Calculated properties

Q: What does N12 give for a neutral native La interstitial (La_i) in La2PdAs2 in P6_3/mmc (30-atom simulation cell)?
A: The DOS within ~0.4 eV of EF is 0.382 states/eV per atom.

Q: What does HSE06 hybrid DFT give for V2TiMoO8 in Cmm2?
A: The DOS within ~0.4 eV of EF is 0.037 states/eV per atom, the spin polarization around the Fermi energy is 96.83 % and the largest on-site spin moment is 1.471 Bohr magnetons.

Task: estimate the r2SCAN meta-GGA result for Sr4Ca4MgAg3 in P1.
Answer: DOS within ~0.4 eV of EF 0.848 states/eV per atom

Q: What does HSE06 hybrid DFT give for Zr incorporated on the Hf sublattice (ZrHf) in HfNb2C2 in C2/m (1/7 substitution)?
A: The DOS within ~0.4 eV of EF is 0.248 states/eV per atom.